Simulation summary

Within r2SCAN, a neutral Ge vacancy (VGe) in Al2YGe2 (P-3m1) (μ_Ge at the Ge-rich limit) is found to have a defect formation enthalpy ΔH_f of 1.24 eV.

The H interstitial (H_i) in macedonite (TiPbO3) (at the defect's most favorable μ limit) was studied in r2SCAN with HSE06 band edges, where its formation energy in the +1 charge state with the Fermi level at the valence band maximum equals -0.54 eV and its formation energy in the -1 charge state with the Fermi level at the valence band maximum equals 4.89 eV.

The (11-20) surface of Y3Rh2AgIn3 (P-62m) (ending in 2 Y over In and, on the other side, ending in Y over Rh2Ag) was studied in r2SCAN, where its mean E_surf equals 1.27 J m⁻² and its mean direction-averaged surface stress (tensile positive) equals 0.5 N/m.

Al at the Sn position (AlSn) in SnMg4Se6 (Cc) was studied in HSE06, where its (+/−) level relative to the valence band maximum equals 0.82 eV and its (+/−) level's depth below the conduction band minimum equals 1.86 eV.

NaC6O2Br4 (P21/c) was studied in r2SCAN+rVV10, where its calculated electronic band gap of a single layer equals 0.61 eV and its calculated smallest direct gap of the isolated layer equals 0.61 eV.

Within r2SCAN, Pd in dilute solid solution in ordered NiGe0.75Si0.25 (P21/m) (remark: it replaces Ni) is found to have an E_sol at the solubility limit of 0.33 eV and a solute misfit volume of 5.6 Å³ per solute atom.

O at the P position (OP) in Be2GeSiP4 (I-4) was studied in HSE06, where its (+/0) level relative to the valence band maximum equals 0.62 eV, its (+/0) level's depth below the conduction band minimum equals 0.96 eV, its (0/−) level relative to the valence band maximum equals 1.16 eV and its (0/−) level's depth below the conduction band minimum equals 0.42 eV.

Within r2SCAN+rVV10, a (010)-oriented surface of SnCdAg2Te2Se2 (Fmm2) (terminated by half a layer of Ag2Te2 over CdSnSe2) is found to have an isotropic surface stress f (tensile positive) of 0.4 N/m.

Within r2SCAN+rVV10, the (001) surface of PdGeSeS2 (C2/m) (ending in S over Ge, from the bulk band edges) is found to have a conduction band minimum below the vacuum level of 4.85 eV.

Within r2SCAN with HSE06 band edges, a Li vacancy (VLi) in TaLiF6 (R-3) is found to have an unpaired electron count at charge +1 of 0.00, an unpaired electron count at charge 0 of 1 and an unpaired electron count at charge -1 of 0.00.

Within r2SCAN with HSE06 band edges, Cl on O's site in Al2Si2O7 (C2/c) (site 8f at 0.21 0.42 0.11) is found to have a (+/−) level relative to the valence band maximum of 5.53 eV and a (+/−) level's depth below the conduction band minimum of 1.65 eV.

Within HSE06, a (210)-oriented surface of BeZn3Te4 (P-43m) (terminated by Be (out of ZnBe) over Te, half a layer of Zn and Te, from the bulk band edges) is found to have a conduction band minimum below the vacuum level of 2.63 eV.

Within r2SCAN, a (001)-oriented surface of NiMgSc (Cmcm) (terminated by NiMgSc over NiMgSc) is found to have an E_vac − E_F of 3.60 eV.

Within r2SCAN, a (103)-oriented surface of Ga2PtNiLa (P4/nmm) (terminated by NiGa over Pt) is found to have a displacement of surface nickel atoms away from the middle of the slab of -0.45 Å and a displacement of surface gallium atoms away from the middle of the slab of -0.02 Å.

Within HSE06, a (100)-oriented surface of ordered MgSe0.75S0.25 (Pmn21) (terminated by Mg2SeS over Mg2Se2, from the bulk band edges) is found to have a conduction band minimum below the vacuum level of 2.98 eV.

The H interstitial (H_i) in Al2ZnO4 spinel was studied in r2SCAN with HSE06 band edges, where its zero-phonon line for hole capture in charge state -1 equals 4.28 eV, its reorganization energy for hole capture by the q = -1 defect equals 1.04 eV, its mean energy of the phonons coupled to hole capture by a centre of charge -1 equals 78 meV, its lower-bound Huang-Rhys factor for capture of a hole by the defect with charge -1 equals 13.3, its classical barrier for nonradiative hole capture in charge state -1 equals 2.54 eV and its photoluminescence peak energy for radiative recombination of a valence-band hole with the defect in charge state -1 equals 3.24 eV.